First-principles data

Cu1 Gd2 Rb1 Se4 (space group Cmcm), (001)-oriented surface, outermost layer a half layer of RbCuSe, subsurface Se
functional: r2SCAN+rVV10
surface energy σ: 0.61 J m-2